First-principles data

According to DFT (r2SCAN), CdPuF6 in Fm-3m has a volume per atom of 20.8 Å³/atom.

According to DFT (r2SCAN), Ni4Zn5Ga in C2/m has a bandwidth of hyperbolic dispersion of 0.00 eV and an interband ε2 averaged over 800–2500 nm of 38.

At the DFT (r2SCAN) level, FeNi2CuN in P4/mmm, #123 shows an ε2^inter(3 eV) of 10 and an ε2^inter(5 eV) of 10.

According to DFT (r2SCAN), MgZr in P-3m1 has an absolute value of eQV_zz/h at the zirconium nucleus of 19.7 MHz and a highest ν_NQR(Zr) of 5.92 MHz.

At the r2SCAN+rVV10 level, Y4AuTe2S in P2/m shows a ΔEf of -1.58 eV atom⁻¹.

At the DFT (r2SCAN) level, YPt3Si in P4mm, #99 shows a mean net atomic charge of Y from Bader analysis of 1.91 e, a mean net atomic charge of Pt from Bader analysis of -1.19 e and a mean net atomic charge of Si from Bader analysis of 1.65 e.

According to DFT (r2SCAN), HfNbCAs in P-6m2 has a resistivity–mean free path product along the worst axis of 54.7 ×10⁻¹⁶ Ω m².

According to DFT (r2SCAN), Pd2AuIn2 in P4/mbm, #127 has a Fermi-level density of states g(EF) in the presence of SOC of 0.35 per eV per atom.

At the DFT (r2SCAN) level, Sc3Sn7 in Cmmm, #65 shows a volume per atom of 23.7 Å³/atom.

At the DFT (r2SCAN) level, Ta6MnFe5 in Immm, #71 shows a DOS(EF) of 0.67 per eV per atom.

At the r2SCAN shifted to the HSE06 gap level, CaEuP2O7 in P-1, #2 shows a direct absorption edge (α = 1 μm⁻¹) of 3.73 eV, a theoretical absorption onset energy minus bandgap of 0.48 eV, a direct absorption edge (α = 10 μm⁻¹) of 9.77 eV, a direct optical absorption coefficient α at λ = 589 nm of 0.00 per μm and an ideal solar cell efficiency for a 0.5 μm thick absorber with direct absorption only of 0.8 %.

At the DFT (r2SCAN) level, La4Mg3Ag in P4/mmm, #123 shows a compression modulus of 38 GPa.